Calculations on the gas-phase dissociative electron attachment e⁻ + SnH(SiH3) → SnH⁻ + SiH3 with CCSD(T)//ωB97X-D3(BJ) (remark: not checked against measurements) yield an Eth (thermochemical, 0 K) of 0.98 eV.
Calculations on an O atom (bonded to 2 In, 1 Ga and 1 Zn at 1.90 to 2.17 Å) in amorphous indium gallium zinc oxide with an atomic ratio of In:Ga:Zn = 4:2:3 (defect-free, quenched sample 1) with r²SCAN (remark: such values missed their lab check; a learned potential made the glass) yield a NQCC C_Q for ¹⁷O of 1.70 MHz and a η (EFG) of 0.37.
With PBEsol + Boltzmann transport with a constant mean free path, we obtain for Pd₂YGe (No. 62) (r2SCAN structure, axes c < b < a) (remark: not checked against measurements) an orbital MR (B ⊥ I, Bλ = 100 T nm, three-axis average) of 2.3 %, an orbital MR (B ⊥ I, Bλ = 1000 T nm, three-axis average) of 65 %, an orbital LMR at B × MFP = 100 T nm (mean of three axes) of 0.91 % and an orbital LMR at B × MFP = 1000 T nm (mean of three axes) of 16 %.
With r2SCAN ΔSCF on HSE06+D3(BJ) geometries, we obtain for an O atom (bonded to 1 H at 0.95 Å and 1 Al at 1.72 Å with an angle of 125°; 0.9 Å into the amorphous Al2O3 from the interface) in a stack of amorphous Al2O3 on monolayer MoS2 (remark: atoms' shifts narrowly missed their lab check; one small model of the interface) an O 1s core-level shift with respect to the mean binding energy in the a-Al₂O₃ interior of 0.75 eV.
Calculations on the reaction Si3H8 → SiH(SiH3)2* + H* on Si(100)-p(2×2) (bare surface, buckled dimers) (1.18 nm² cell) with rev-vdW-DF2//r2SCAN+rVV10 (remark: r2SCAN+rVV10 missed its lab check on barriers; a lower path may exist; an unconfirmed saddle; the saddle may be that of another motion) yield a surface reaction barrier starting from the adsorbed state of 0.12 eV and an apparent barrier (transition state vs. separated reactants) of -0.66 eV.
With DD-r2SCAN, we obtain for a palladium dopant on a silicon site in β-trisilicon tetranitride (net spin 1 μB at charge +1 and 2 μB at charge 0) (remark: the spin is unsure; such values missed their lab check) a vertical transition energy for radiative electron capture, initial charge state +1 of 5.62 eV, a vertical optical transition energy for electron ionization at q = 0 of 6.77 eV, an Eem^vert (h⁺ capture, initial q = 0) of 0.18 eV and a Franck-Condon photoionization energy for hole release from charge +1 of 1.33 eV.
With CCSD(T)//ωB97X-D3(BJ), we obtain for the gas-phase dissociative ionization e⁻ + SnH(NMe2) → SnH⁺ + NMe2 + 2 e⁻ (remark: not checked against measurements) an Eth (thermochemical, 0 K) of 10.09 eV.
Calculations on the removal of one surface atom as SiI4(g) on (100)-(2×1) Si₀.₅Ge₀.₅ with a single H on each dimer atom, after trading 3.3 H per nm² for I (1.23 nm² cell) with r2SCAN+rVV10 (remark: not checked against measurements; an upper bound; one random arrangement of the alloy) yield an energy of removal at the most favourable site found, using surface ligands where any are needed of 6.03 eV.
Calculations on gaseous TaOI (name: iodooxotantalum) with CCSD(T)//ωB97X-D3(BJ) (remark: not checked against measurements; probably a little low, as the bonds to iodine come out too short) yield a VDE (anion) of 2.06 eV.
With transition-state theory on HSE06-D3(BJ)//r2SCAN+rVV10 with a ωB97M-V cluster correction, we obtain for the etch step (*Ge)2GeF2 + HCl(g) → (*Ge)GeClF2 + *GeH (HCl breaking the Ge-Ge back bond; once the site has reacted with 1 HF) on Ge(100)-(2×1), with one H on each dimer atom (1.28 nm² cell) (remark: r2SCAN+rVV10 missed its lab check on barriers) a decadic logarithm of the barrier-crossing frequency per vacant site in s⁻¹ from the gas at 1 Torr and 25 °C of -28.4, a decadic logarithm of the barrier-crossing frequency per vacant site in s⁻¹ from the gas at 1 Torr and 250 °C of -14.9, a decadic logarithm of the barrier-crossing frequency per vacant site in s⁻¹ from the gas at 1 Torr and 600 °C of -7.5, a log10 of the rate constant in s⁻¹ for passage from the adsorbed state through the TS at 25 °C of -23.2, a log10 of the rate constant in s⁻¹ for passage from the adsorbed state through the TS at 250 °C of -8.0 and a log10 of the rate constant in s⁻¹ for passage from the adsorbed state through the TS at 600 °C of 0.1.
Calculations on the electron-induced heterolytic cleavage LaO(OH) → La(OH)⁺ + O⁻ in the gas phase with B2GP-PLYP-D3(BJ)//ωB97X-D3(BJ) (remark: not checked against measurements) yield an Eth (thermochemical, 0 K) of 11.18 eV.
Calculations on wurtzite AlN co-doped with Be (12.5% of cation sites) and Si (12.5% of cation sites) (stress-free, one quasi-random Al36Be6Si6N48 cell) with r2SCAN+rVV10 yield an effective coordination of N atoms of 3.9 and an average bond length of N of 1.851 Å.
Calculations on the reaction GaMe3 → C3H8Ga* + H* (by C-H scission, on the surface's metal atoms; GaMe3 = trimethylgallium) on clean (100)-oriented TiN surface (1.16 nm² cell, gas at 10 Pa) with transition-state theory on r2SCAN+rVV10 (remark: this method missed its lab check on sticking probabilities; assumes that the H is carried off) yield a log10 of the net rate per site in s⁻¹ at 150 °C, ignoring competing reactions of -7.5, a log10 of the net rate per site in s⁻¹ at 250 °C, ignoring competing reactions of -4.1, a log10 of the net rate per site in s⁻¹ at 350 °C, ignoring competing reactions of -3.6 and a log10 of the net rate per site in s⁻¹ at 450 °C, ignoring competing reactions of -3.4.
With transition-state theory on rev-vdW-DF2//r2SCAN+rVV10, we obtain for the reaction Hf(NO3)4 → HfN4O12* (with its ring open) at a full inhibitor layer of acetylacetone (enol) (bound by Hacac → C5H7O2* + ½ H2; 2.5 per nm²), less one molecule per cell, on bare Ru(0001) (1.57 nm² cell, gas at 10 Pa) (remark: not checked against measurements; other bonds change too; with estimated vibrations) a log10 of the backward rate constant (s⁻¹) at 250 °C of 0.7 and a log10 of the reactive sticking probability at 250 °C of 0.0.
Calculations on a single gas-phase pair of neutral Ar and Ta atoms (lowest electronic state found, head-on collision, by centre-of-mass energy) with scalar-relativistic PBE0 (remark: not checked against measurements) yield a minimum interatomic separation R_min in a collision at 300 eV of 0.834 Å, a minimum interatomic separation R_min in a collision at 1000 eV of 0.595 Å and a minimum interatomic separation R_min in a collision at 3000 eV of 0.4221 Å.
Calculations on an antimony dopant on an indium site in IGZO (ZnInGaO₄) (No. 160) with r²SCAN yield a N_unpaired (q = +2) of 0.0 and a N_unpaired (q = +1) of 1.
Calculations on sodium at an interstitial site in gallium monophosphide (GaP) with r2SCAN with HSE06 band edges (remark: a lower state may be missing) yield a most positive thermodynamically stable charge state of 1 e and a q_min (lowest stable charge state) of 0.00 e.
Calculations on H interstitial in 5:1:3 (In:Ga:Zn) amorphous In-Ga-Zn oxide (168-atom sample no. 6, Fermi level at the conduction band minimum, against ½H2) with HISS (remark: a learned potential made the glass; not checked against measurements) yield a formation energy of the most favorable site in the +1 charge state of -1.05 eV, a most-stable-site formation energy (charge -1, only hydridic H counted at -1) of 0.71 eV and a ΔEf of OH adjacent to two trapped electrons at its lowest-energy site (q = -1) of -0.03 eV.
Calculations on Ba-alloyed SrTiO₃ perovskite with 7 Ba on the Sr sublattice per 8 formula units (one quasi-random cell, stress-free, space group R3m) with HSE06 on r2SCAN+rVV10 geometries (remark: not checked against measurements) yield a calculated band gap of 3.8 eV.
With ωB97X-D3(BJ), we obtain for gaseous SiFBrI⁺ (singlet, cation of: bromofluoroiodosilyl radical) a harmonic frequency ω_1 (of 6 modes, lowest first) of 111 cm⁻¹, a harmonic frequency ω_2 (of 6 modes, lowest first) of 216 cm⁻¹, a harmonic frequency ω_3 (of 6 modes, lowest first) of 235 cm⁻¹, a harmonic frequency ω_4 (of 6 modes, lowest first) of 337 cm⁻¹, a harmonic frequency ω_5 (of 6 modes, lowest first) of 628 cm⁻¹ and a harmonic frequency ω_6 (of 6 modes, lowest first) of 1028 cm⁻¹.
Calculations on randomly placed Al atoms on Zr sites in zirconium trialuminide (Al₃Zr) (No. 139) (D023 structure, 2.9 per 100 lattice sites, or 12% of the Zr sites, atoms at rest, averaged over directions) with r2SCAN + Kubo-Greenwood on PBEsol geometries (remark: not checked against measurements) yield a ρ0 of 93.4 micro-ohm cm and a concentration-normalised residual resistivity of the defects of 32 μΩ cm per % of sites.
Calculations on an O atom (bonded to 3 In at 2.06 to 2.13 Å) in amorphous In2O3 (defect-free, quenched sample 4) with r2SCAN with semicore states (remark: such values missed their lab check; a learned potential made the glass) yield a NQCC C_Q for ¹⁷O of 5.29 MHz.
With LAK on r2SCAN geometries, we obtain for a Ga atom (bonded to 5 O at 1.84 to 2.14 Å) in amorphous In-Ga-Zn oxide (In:Ga:Zn = 1:1:2) (defect-free, quenched sample 3) (remark: such values missed their lab check; a learned potential made the glass) a ⁷¹Ga quadrupolar coupling constant C_Q of -16.0 MHz.
With r2SCAN+rVV10, we obtain for the etch step (*O)3SiF + HF(g) → (*O)2SiF2 + *OH (HF breaking the Si-O back bond) on amorphous SiO₂ surface with 1.4 free OH/nm² (at the Si that starts bonded to F at 1.58, O at 1.63, O at 1.63 and O at 1.65 Å, whose 1.65 Å bond breaks, 1.45 nm² cell) (remark: one patch of a glass that a learned potential made; one site of one small amorphous model; the surface is metastable, as it has a lower form) a highest occupied orbital energy of the initial slab on the absolute vacuum scale of -8.04 eV and a pre-reaction lowest unoccupied energy level of the slab with respect to vacuum of -2.21 eV.
Calculations on the O-S pair (interstitial O and S on Cu's site) in copper (Cu) (No. 225) (108-site supercell) with RPBE on rescaled r2SCAN geometries (remark: not checked against measurements; only an order of magnitude, with no vibrational entropy) yield a common logarithm of the equilibrium pair formation constant at 100 °C (pairs over the product of unbound solutes, each normalised per host atom, at infinite dilution) of 4.4 and a common logarithm of the equilibrium pair formation constant at 400 °C (pairs over the product of unbound solutes, each normalised per host atom, at infinite dilution) of 2.9.
Calculations on distrontium nitride (Sr₂N) (No. 166) (r2SCAN structure) with HSE06 + Boltzmann transport with a constant mean free path (remark: not checked against measurements; without dispersion, so weakly bound layers or chains may lie too far apart) yield an orbital MR (B ⊥ I, Bλ = 100 T nm, three-axis average) of 0.19 %, an orbital MR (B ⊥ I, Bλ = 1000 T nm, three-axis average) of 15 %, an orbital LMR at B × MFP = 100 T nm (mean of three axes) of 0.16 % and an orbital LMR at B × MFP = 1000 T nm (mean of three axes) of 14 %.
Calculations on the gas-phase reaction Al(NMe2)2(OH) → Al(NMe2)2 + OH with a collision-limit estimate on CCSD(T)//PBE0-D3(BJ) (remark: not checked against measurements) yield a log10 of the upper limit to the high-pressure-limit rate constant (s⁻¹) at 200 °C of -41.7, a log10 of the upper limit to the high-pressure-limit rate constant (s⁻¹) at 300 °C of -31.3 and a log10 of the upper limit to the high-pressure-limit rate constant (s⁻¹) at 400 °C of -24.1.
Calculations on a carbon dopant on an oxygen site paired with a sulfur dopant on an oxygen site in baddeleyite-type hafnium(IV) oxide (charge +2, at a 3-fold site of O, C1 symmetry, atom: the defect's C, with 1 O, 1 S and 2 Hf as neighbours) with r²SCAN (remark: the structure may be metastable in r2SCAN) yield an Einstein frequency along the stiffest axis (all other atoms fixed) of 762 cm⁻¹, an Einstein-oscillator wavenumber ν̃_E for one atom vibrating along its second-stiffest axis in an otherwise rigid lattice of 573 cm⁻¹ and an Einstein wavenumber along the softest principal axis (all other atoms fixed) of 514 cm⁻¹.
Calculations on atomic F adsorbed on GaN(0001), with three F for every four top Ga atoms (coverage 0.95 per nm²) with r2SCAN+rVV10 (remark: a self-trapped state could be lower; the gap nearly closes, so it's sensitive to the cell and method; the slab has an unscreened polarization field; a bond of the surface opens) yield a shortest F_ads–Ga_surf bond distance of 2.01 Å.
With PBE0-D3(BJ)/SMD//B3LYP-D4, we obtain for the aqueous cleavage of the Si-N bond of Si(NH2)(OH)2-NHSiH3 (a cluster model of silicon nitride) by HF with H3O⁺ (3 further explicit waters, etchant at 1 mol/L, its parts already together, associative path) (remark: this method missed its lab check; the change with temperature is unreliable; probably overstates the barrier, as another protonated group would leave first; rough, as its top isn't a saddle; ωB97M-V's Si-N barriers are far below those from measured etch rates) a log₁₀(k_TST/s⁻¹) per bond (80 °C, [preassociated etchant] = 1 M) of 10.0.
With rev-vdW-DF2, we obtain for the reaction Ir(acac)* + H* → Ir* + Hacac* on Si-terminated IrSi(011) (axes b < a < c) (Hacac: acetylacetone (enol), acac: acetylacetonate) an Ir-O bond length in the transition state (breaking bond) of 3.34 Å, an O-H separation at the saddle point for the nascent bond of 1.30 Å, a magnitude of the imaginary frequency at the transition state in the rigid-slab approximation of 1103 cm⁻¹, a net atomic Bader charges summed over the adsorbate in the transition state of -1.29 e and a ΔE_ZPE‡ for the forward reaction of -0.10 eV.
With PBEsol, we obtain for a sodium dopant on an indium site in indium monophosphide (InP) (charge -2) (remark: its small supercell probably lowers the symmetry) a nearest-neighbor Na–P distance (4 P atoms) of 2.62 Å and a stretching force constant between sodium and each of its 4 nearest phosphorus atoms of 3.4 eV/Å².